Calculated properties

monoclinic Al$_6$N$_5$P (Cm); MACE-MPA-0 (machine-learned potential); energy of formation: -1.18 eV per atom
cubic CaMgGe (F$\bar{4}$3m); SevenNet-0 (machine-learned potential); energy of formation: -0.48 eV per atom
tetragonal TiHfCN (P4/mmm); SevenNet-l3i5 (machine-learned potential); energy of formation: -1.33 eV per atom
orthorhombic CdHgMg$_3$Se$_5$ (Imm2); PBE; energy of formation: -0.91 eV per atom
trigonal GaAl$_2$B$_3$Sb$_6$ (P3m1); SCAN (remark: doubtful: it includes the strain energy of another functional's geometry); energy of formation: 0.29 eV per atom
SrBi (Cmcm); r2SCAN; energy of formation: -0.86 eV per atom
rhombohedral WSiC$_2$ (R3m); r2SCAN (remark: doubtful: it includes the strain energy of another functional's geometry); energy of formation: 0.25 eV per atom
TiMo3CN3 (P3m1); PBE; energy of formation: -0.51 eV per atom
monoclinic LiPbCr$_2$F$_9$ (C2/c); PBE+U; energy of formation: -2.99 eV per atom
monoclinic Ag$_2$BaSnS$_4$ (C2/m); r2SCAN; energy of formation: -0.75 eV per atom
monoclinic Ta$_5$ZrC$_3$Si$_3$ (Cm); PBEsol; energy of formation: -0.49 eV per atom
tetragonal YScN$_2$ (I4$_1$/amd); PET-OMat-S (machine-learned potential); energy of formation: -1.82 eV per atom
rhombohedral ScNbSe$_3$ (R$\bar{3}$); PET-OMAD-S (machine-learned potential); energy of formation: -1.22 eV per atom
AgCuCoSn (F-43m); PBEsol; energy of formation: 0.17 eV per atom
Pb2HfZrO6 (P4/mmm); PBE; energy of formation: -2.51 eV per atom
tetragonal NaCuSe (P4/nmm); PBEsol; energy of formation: -0.59 eV per atom
rhombohedral ZnCdC$_2$O$_6$ (R$\bar{3}$); LDA; energy of formation: -1.61 eV per atom
cubic Ge$_3$N$_4$ (I$\bar{4}$3d); PET-OMAD-S (machine-learned potential); energy of formation: -0.15 eV per atom [experimental value: Ge3N4 (phase not stated): formation enthalpy -65.3 kJ/mol (298 K)]
InGe2SbSe5 (P3m1); LDA (remark: doubtful: it includes the strain energy of another functional's geometry); energy of formation: -0.30 eV per atom
monoclinic SnPb$_6$Ge$_7$ (C2); vdW-DF-C09 (remark: doubtful: it includes the strain energy of another functional's geometry); energy of formation: 0.27 eV per atom
As2Sb2SeTe5 (Pm); PBEsol (remark: doubtful: it includes the strain energy of another functional's geometry); energy of formation: -0.04 eV per atom
ZrTaNb4N6 (C2/m); PBEsol; energy of formation: -1.34 eV per atom
SnS2 (P63/mmc); MACE-MPA-0 (machine-learned potential) (remark: doubtful: it includes the strain energy of another functional's geometry); energy of formation: -0.10 eV per atom [experimental value: SnS2 (P-3m1): formation enthalpy -167 kJ/mol, or -0.577 eV/atom (298 K)]
trigonal TaCrP$_2$ (P3m1); PBE; energy of formation: 0.03 eV per atom